Calculated properties

DFT-r2SCAN run on orthorhombic URe2 finished: magnetisation = 0.35 T, spin polarisation at Fermi level = 35 %
DFT-r2SCAN run on Ba2Ni3Ge2 (space group #51) finished: resistivity times mean free path along worst axis = 78.8 ×10⁻¹⁶ Ω m²
DFT-r2SCAN run on ordered LaNi2Sb1.5P0.5 (space group #115) finished: energy of formation = -0.8 eV per atom
r²SCAN+rVV10 run on AgAlGeTe4 (space group I-4) finished: shear modulus = 18.0 GPa, Young's modulus = 45.9 GPa, Poisson ratio = 0.27, density = 5.51 g/cm³, hydrostatic bulk modulus = 33.8 GPa, universal anisotropy index = 0.98